compound, case, functional, remark, "core-level Zn 2p binding-energy shift (relative to its element's mean in the defect-free film, lowest of 30 sites where that is Zn) [eV]", "core-level Zn 2p binding-energy shift (relative to its element's mean in the defect-free film, highest of 30 sites where that is Zn) [eV]", "core-level Zn 2p binding-energy shift (relative to its element's mean in the defect-free film, mean over the 18 sites where it's bonded to 3 O and 1 H) [eV]", "core-level Zn 2p binding-energy shift (relative to its element's mean in the defect-free film, mean over the 12 sites where it's bonded to 4 O and 1 H) [eV]"
am-InGaZnO4, nearest metal to an H on metal at interstitial H (charge -1), HSE06 ΔSCF on r²SCAN geometries, "not checked against measurements; a learned potential made the glass; without the cell's charged background, about 0.2 eV higher per unit of positive charge; some sites include a lasting rearrangement of the glass; most sites probably have a lower form", -0.62, 0.49, 0.01, -0.16